Simulation summary

formula & symmetry & system & method & volume [Å³/atom] \\
\hline
rhombohedral Ni$_5$Ba$_6$O$_{15}$ & #155 & under 3 GPa & MACE-MPA-0 (machine-learned potential) & 14.0 \\